According to GGA-PBEsol, Li(i)[0] in Li5TiP3 (P-1) (cell size N_atoms = 36) (remark: doubtful: the moment doesn't fit the electron count, so bands are partly filled on this k-mesh) has a net magnetic moment of the simulation cell (spin only) of 0.665 Bohr magnetons and a maximum site-projected spin moment of 0.157 Bohr magnetons. According to r²SCAN, S(N) (next to 3 Al and 1 Sc) in YScAl4N6 (Cm) (substituted fraction x = 1/18) (remark: doubtful) has a net magnetic moment of the simulation cell (spin only) of 0.335 Bohr magnetons and a maximum site-projected spin moment of 0.082 Bohr magnetons.